Calculated properties

formula	space group	method	remark	result	experimental value
InAl2As2Sb	No. 156	LDA	-	single-crystal elastic constant C44 27.70 GPa; Poisson's ratio (Voigt–Reuss–Hill average) 0.280; Vickers hardness H_V from an empirical formula 4.693 GPa; isotropic aggregate V_P 4.650 km/s; speed of sound (shear waves, polycrystal) 2.571 km/s; elastic Debye temperature θ_D 288.2 K	-
BaAl2ZrO6	No. 123	MACE-MPA-0 (machine-learned potential)	-	single-crystal elastic constant C44 125.8 GPa; Poisson's ratio (Voigt–Reuss–Hill average) 0.241; isotropic aggregate V_P 7.459 km/s; speed of sound (shear waves, polycrystal) 4.356 km/s; elastic Debye temperature θ_D 649.2 K	-
ordered Mg0.75Zn0.25O	No. 123	rigid-ion Morse (force field)	-	single-crystal elastic constant C44 109.3 GPa; Poisson's ratio (Voigt–Reuss–Hill average) 0.251; isotropic aggregate V_P 8.347 km/s; speed of sound (shear waves, polycrystal) 4.816 km/s; elastic Debye temperature θ_D 754.0 K	-
NaAsF4	No. 166	PET-MAD-S 1.6+D3(BJ) (machine-learned potential)	-	single-crystal elastic constant C44 35.54 GPa; Poisson's ratio (Voigt–Reuss–Hill average) 0.362; isotropic aggregate V_P 4.978 km/s; speed of sound (shear waves, polycrystal) 2.314 km/s; elastic Debye temperature θ_D 334.8 K	-
ordered CdS0.5Se0.5	No. 123	PBE	-	single-crystal elastic constant C44 29.41 GPa	-
CoRuSi2	No. 123	PET-OMat-S (machine-learned potential)	-	single-crystal elastic constant C44 87.87 GPa; Poisson's ratio (Voigt–Reuss–Hill average) 0.319; isotropic aggregate V_P 6.729 km/s; speed of sound (shear waves, polycrystal) 3.471 km/s; elastic Debye temperature θ_D 508.8 K	-
NbSn3S8	R-3m	MACE-MPA-0 (machine-learned potential)	-	single-crystal elastic constant C44 17.56 GPa; Poisson's ratio (Voigt–Reuss–Hill average) 0.269; isotropic aggregate V_P 4.104 km/s; speed of sound (shear waves, polycrystal) 2.306 km/s; elastic Debye temperature θ_D 266.1 K	-
Pt2Zn3	No. 194	PET-OMat-S (machine-learned potential)	-	single-crystal elastic constant C44 32.59 GPa; Poisson's ratio (Voigt–Reuss–Hill average) 0.418; isotropic aggregate V_P 3.441 km/s; speed of sound (shear waves, polycrystal) 1.290 km/s; elastic Debye temperature θ_D 167.3 K	-
MgI2	No. 166	PET-MAD-S 1.6+D3(BJ) (machine-learned potential)	-	single-crystal elastic constant C44 6.01 GPa; Poisson's ratio (Voigt–Reuss–Hill average) 0.239	-
HfTaNbC3	No. 107	SevenNet-l3i5 (machine-learned potential)	-	single-crystal elastic constant C44 130.4 GPa; Poisson's ratio (Voigt–Reuss–Hill average) 0.254; isotropic aggregate V_P 6.581 km/s; speed of sound (shear waves, polycrystal) 3.779 km/s; elastic Debye temperature θ_D 549.5 K	-
ordered Sn0.2Si0.8C	No. 160	PET-OMAD-S (machine-learned potential)	-	single-crystal elastic constant C44 118.9 GPa	-
KCeCo2O6	No. 123	MACE-MPA-0 (machine-learned potential)	-	single-crystal elastic constant C44 86.58 GPa; Poisson's ratio (Voigt–Reuss–Hill average) 0.309; isotropic aggregate V_P 6.214 km/s; speed of sound (shear waves, polycrystal) 3.266 km/s; elastic Debye temperature θ_D 485.6 K	-
Au	-	PBEsol	-	single-crystal elastic constant C44 35.15 GPa; Poisson's ratio (Voigt–Reuss–Hill average) 0.435; isotropic aggregate V_P 3.277 km/s; speed of sound (shear waves, polycrystal) 1.113 km/s; elastic Debye temperature θ_D 146.6 K	C44 42 GPa (cubic, single crystal, 296.5 K), Poisson's ratio 0.44 (annealed), longitudinal speed of sound 3.291 km/s (298 K, quasi-isotropic), transverse speed of sound 1200 m/s (293 K, hard drawn), Debye temperature 165 K (fcc, 0 K, calorimetric)
ScLuGa2O6	No. 164	MACE-MPA-0 (machine-learned potential)	-	single-crystal elastic constant C44 112.6 GPa; Poisson's ratio (Voigt–Reuss–Hill average) 0.297; isotropic aggregate V_P 6.506 km/s; speed of sound (shear waves, polycrystal) 3.497 km/s; elastic Debye temperature θ_D 511.5 K	-
ZnGeN2	No. 160	PBE+D3	-	single-crystal elastic constant C44 66.91 GPa	-
GdMn2AlAs	I4mm	SevenNet-0 (machine-learned potential)	-	single-crystal elastic constant C44 38.29 GPa; Poisson's ratio (Voigt–Reuss–Hill average) 0.374	-
GaNi2Al	Fm-3m	PBEsol	-	single-crystal elastic constant C44 115.7 GPa; Poisson's ratio (Voigt–Reuss–Hill average) 0.344	-
Bi2InN3	No. 164	PBEsol	doubtful	single-crystal elastic constant C44 55.80 GPa; Poisson's ratio (Voigt–Reuss–Hill average) 0.340; isotropic aggregate V_P 4.547 km/s; speed of sound (shear waves, polycrystal) 2.237 km/s; elastic Debye temperature θ_D 301.8 K	-
Cd2Hg5S7	No. 160	Stillinger-Weber (force field)	-	single-crystal elastic constant C44 25.62 GPa; Poisson's ratio (Voigt–Reuss–Hill average) 0.312; isotropic aggregate V_P 3.897 km/s; speed of sound (shear waves, polycrystal) 2.038 km/s; elastic Debye temperature θ_D 232.0 K	-
ordered Ta0.5Nb0.5B	No. 166	MACE-MPA-0 (machine-learned potential)	-	single-crystal elastic constant C44 241.6 GPa; Poisson's ratio (Voigt–Reuss–Hill average) 0.228; isotropic aggregate V_P 7.357 km/s; speed of sound (shear waves, polycrystal) 4.367 km/s; elastic Debye temperature θ_D 625.4 K	-
LiAgS	No. 216	LDA	-	single-crystal elastic constant C44 25.57 GPa; Poisson's ratio (Voigt–Reuss–Hill average) 0.345; isotropic aggregate V_P 4.526 km/s; speed of sound (shear waves, polycrystal) 2.202 km/s; elastic Debye temperature θ_D 289.7 K	-
ZnVO2S	P4/mmm	MACE-MPA-0 (machine-learned potential)	-	single-crystal elastic constant C44 16.15 GPa; Poisson's ratio (Voigt–Reuss–Hill average) 0.306	-
Hg2MgSeTe2	No. 119	SevenNet-l3i5 (machine-learned potential)	-	single-crystal elastic constant C44 17.83 GPa	-
rock salt ZnTe	-	PBE	-	single-crystal elastic constant C44 18.62 GPa; Poisson's ratio (Voigt–Reuss–Hill average) 0.320; isotropic aggregate V_P 3.565 km/s; speed of sound (shear waves, polycrystal) 1.836 km/s; elastic Debye temperature θ_D 211.0 K	ZnTe (F-43m): Poisson's ratio 0.3, longitudinal speed of sound 3.8 km/s (298 K), Debye temperature 220 K